Calculated properties

Crystal  Space group  Functional  Remark  Magnetic moment per atom [μ_B/atom]
Mn2VO4  P-1  r²SCAN  -  0.43
Ta₇Rh₃B₈  P6/mmm, No. 191  PBE  -  0.00
NaCuC2  P4/mmm  r2SCANh  -  0.00
IrSn2  Fm-3m  PBE  -  0.00
MnRhBe₂  Fm-3m, No. 225  PBE  -  0.77
Cs₂KP₇  P1, No. 1  r2SCAN+rVV10  -  0.00
CuNiMnO4  Imma  r²SCAN  -  0.57
LuPaIr₂  P2₁/c, No. 14  r²SCAN  -  0.00
TaRhSn  P-62m  r2SCAN+rVV10  -  0.00
Bi2PtO2  I4/mmm  r2SCAN+rVV10  -  0.00
Ho(OH)₂Cl  P2₁/m, No. 11  optB86b-vdW  4f moments left out  0.00
D019 titanium trialuminide  -  PBE  -  0.00
KCuO  I4/mmm, No. 139  r²SCAN  -  0.00
zinc phosphorus trisulfide  R-3, No. 148  r2SCANh  -  0.00
Ta₃Re₂S  P4/nmm, No. 129  r2SCAN+rVV10  -  0.00
YMn₄Cu₂Ge₂  I4/mmm, No. 139  r2SCAN+rVV10  -  0.00
vanadium phosphorus triselenide  P312, No. 149  r2SCAN+rVV10  -  0.00
CuBS2  P21/c  r²SCAN  -  0.00
cobalt chloride  P4₂/nmc, No. 137  r2SCAN+U  -  0.00
SrCaSe2  R-3m  r²SCAN  -  0.00
NiAl2  I4/mcm  PBE  -  0.00
KTlF4  P4/mmm  r²SCAN  -  0.00
CdAl₂ThO₆  R32, No. 155  r²SCAN  -  0.00
Ni3Fe2Te2O12  P1  r²SCAN  -  0.63